Calculated properties

cubic Co4WTi [F-43m] | PET-OMat-S (machine-learned potential) (remark: without LO-TO splitting) | highest phonon wavenumber at q = 0 (without LO–TO splitting) 382 1/cm
rhombohedral AuRb5Sb2 [R-3m], lattice fixed to that of K5AuSb2 | HSE06@PBE | computed energy gap 1.57 eV
zincblende CdSe, (001) plane strained biaxially by +2% | bond-order (force field) | elastic strain energy 4.327 meV per atom | mean biaxial stress (tension positive) 1.240 GPa
orthorhombic LiC [Immm], (010) plane strained biaxially by +3% | PBEsol | min. optical phonon freq. at Γ (imag. as negative) 252.9 1/cm | mean electronic dielectric constant ε∞ 3.309 | long-wavelength refractive index n∞ averaged over polarisation directions 1.819
SnGeSi2O8 [Pm], +1% biaxial strain in the (001) plane | MACE-MPA-0 (machine-learned potential) | elastic strain energy 2.250 meV per atom | mean biaxial stress (tension positive) 3.755 GPa
rhombohedral AlRu4NbTi2 [R-3m] | PET-OMat-S (machine-learned potential) | min. optical phonon freq. at Γ (imag. as negative) 151.4 1/cm
orthorhombic ordered ZrNiGe0.5Si0.5 [Pmn2_1] | MACE-MPA-0 (machine-learned potential) | bulk modulus 154 GPa
CdFeTe2 [P-4m2], +2% biaxial strain in the (001) plane | MACE-MPA-0 (machine-learned potential) | cell volume per atom 32.8 Å³ per atom
trigonal TaWSe2Te2 [P3m1] | optB88-vdW | N(E) within ~0.2 eV of EF 0.507 states/eV per atom
orthorhombic CsGeI2Br [Pmmm], (001) plane strained biaxially by +2% | GW (G0W0 from PBE) | computed energy gap 2.26 eV
CsSrI3 [Pm-3m] | SevenNet-0+D3(BJ) (machine-learned potential) (remark: without LO-TO splitting) | highest phonon wavenumber at q = 0 (without LO–TO splitting) 132 1/cm
B3Sb2As [Imm2], -1.5% biaxial strain in the (001) plane | LDA | cell volume per atom 15.6 Å³ per atom